Calculated properties

gadolinium- and gallium-doped Pca2_1 Hf₀.₅Zr₀.₅O₂ with the two dopants on 6.25% and 6.25% of the cation sites respectively and 3.12% of the O sites vacant for charge compensation, stress-free, one quasi-random Hf14Zr14Gd2Ga2O62 cell, uniform polarization reversal with oxygen crossing the cation planes, through Pbcm by DFT (LDA) (remark: the same calculation in r2SCAN+rVV10 missed its lab check; includes an atom's hop to another site; real films switch at far lower fields) → intrinsic coercive field from the path's steepest slope (forward) 20.1 MV/cm, intrinsic coercive field from the path's steepest slope (backward) 15.2 MV/cm
cerium-doped HfO₂ in the polar Pca2_1 phase, Ce on 6.25% of cation sites, (111) film at -3% biaxial strain, one quasi-random Hf30Ce2O64 cell, uniform polarization reversal through the tetragonal structure by r²SCAN+rVV10 (remark: this method missed its lab check; real films switch at far lower fields) → intrinsic coercive field from the path's steepest slope (forward) 11.5 MV/cm, intrinsic coercive field from the path's steepest slope (backward) 10.5 MV/cm
Pca2₁ HfO₂ with 6.25% Sc on cation sites, compensated by vacancies on 1.56% of O sites, stress-free, one quasi-random Hf30Sc2O63 cell, uniform polarization reversal through the tetragonal structure by DFT (r2SCAN) (remark: the same calculation in r2SCAN+rVV10 missed its lab check; real films switch at far lower fields) → intrinsic coercive field from the path's steepest slope (forward) 16.1 MV/cm, intrinsic coercive field from the path's steepest slope (backward) 15.2 MV/cm
Pca2₁ ZrO₂, stress-free, uniform polarization reversal with the polar and spacer layers swapping roles by r²SCAN+rVV10 (remark: this method missed its lab check; another path to the same state is lower; real films switch at far lower fields) → intrinsic coercive field from the path's steepest slope (forward) 16.9 MV/cm, intrinsic coercive field from the path's steepest slope (backward) 17.0 MV/cm
polar orthorhombic (Pca21) HfO2 with Sr on 3.12% of the cation sites and compensating vacancies on 1.56% of the O sites, (001) film at -3% biaxial strain, one quasi-random Hf31SrO63 cell, uniform polarization reversal with the polar and spacer layers swapping roles by DFT (r2SCAN) (remark: the same calculation in r2SCAN+rVV10 missed its lab check; real films switch at far lower fields) → intrinsic coercive field from the path's steepest slope (forward) 16.7 MV/cm, intrinsic coercive field from the path's steepest slope (backward) 15.5 MV/cm
Sc,F-codoped polar orthorhombic ZrO₂ (Pca2₁) with Sc on 6.25% of cation sites and F on 3.12% of anion sites, stress-free, one quasi-random Zr30Sc2O62F2 cell, uniform polarization reversal with oxygen crossing the cation planes, through Pbcm by r²SCAN+rVV10 (remark: this method missed its lab check; real films switch at far lower fields) → intrinsic coercive field from the path's steepest slope (forward) 13.3 MV/cm, intrinsic coercive field from the path's steepest slope (backward) 13.3 MV/cm
Pca2₁ ZrO₂ with 3.12% Ba on cation sites, compensated by vacancies on 1.56% of O sites, (001) film at +2% biaxial strain, one quasi-random Zr31BaO63 cell, uniform polarization reversal with the polar and spacer layers swapping roles by DFT-PBEsol (remark: the same calculation in r2SCAN+rVV10 missed its lab check; real films switch at far lower fields) → intrinsic coercive field from the path's steepest slope (forward) 15.5 MV/cm, intrinsic coercive field from the path's steepest slope (backward) 15.7 MV/cm
germanium-doped ZrO₂ in the polar Pca2_1 phase, Ge on 6.25% of cation sites, (001) film at -1% biaxial strain, one quasi-random Zr30Ge2O64 cell, uniform polarization reversal with the polar and spacer layers swapping roles by DFT (r2SCAN) (remark: the same calculation in r2SCAN+rVV10 missed its lab check; real films switch at far lower fields) → intrinsic coercive field from the path's steepest slope (forward) 6.0 MV/cm, intrinsic coercive field from the path's steepest slope (backward) 5.5 MV/cm
wurtzite-structure AlN with 25% of its cation sites occupied by La, stress-free, one quasi-random Al36La12N48 cell, uniform polarization reversal through the layered hexagonal structure by DFT-PBEsol (remark: the same calculation in r2SCAN+rVV10 missed its lab check; real films switch at far lower fields) → intrinsic coercive field from the path's steepest slope (forward) 34.9 MV/cm, intrinsic coercive field from the path's steepest slope (backward) 34.8 MV/cm
Pca2₁ ZrO₂ with 6.25% Y on cation sites, compensated by vacancies on 1.56% of O sites, (111) film at -2% biaxial strain, one quasi-random Zr30Y2O63 cell, uniform polarization reversal with oxygen crossing the cation planes, through Pbcm by DFT (LDA) (remark: the same calculation in r2SCAN+rVV10 missed its lab check; real films switch at far lower fields) → intrinsic coercive field from the path's steepest slope (forward) 14.5 MV/cm, intrinsic coercive field from the path's steepest slope (backward) 13.4 MV/cm
yttrium- and gadolinium-doped Pca2_1 Hf₀.₅Zr₀.₅O₂ with the two dopants on 3.12% and 3.12% of the cation sites respectively and 1.56% of the O sites vacant for charge compensation, stress-free, one quasi-random Hf15Zr15YGdO63 cell, uniform polarization reversal with oxygen crossing the cation planes, through Pbcm by DFT (r2SCAN) (remark: the same calculation in r2SCAN+rVV10 missed its lab check; real films switch at far lower fields) → intrinsic coercive field from the path's steepest slope (forward) 17.7 MV/cm, intrinsic coercive field from the path's steepest slope (backward) 17.0 MV/cm
Mg and Hf co-doped wurtzite Al₀.₆₇Sc₀.₃₃N (8.33% and 8.33% of cation sites, respectively), stress-free, one quasi-random Al24Sc16Hf4Mg4N48 cell, uniform polarization reversal through the layered hexagonal structure by r²SCAN+rVV10 (remark: this method missed its lab check; real films switch at far lower fields) → intrinsic coercive field from the path's steepest slope (forward) 5.3 MV/cm, intrinsic coercive field from the path's steepest slope (backward) 3.4 MV/cm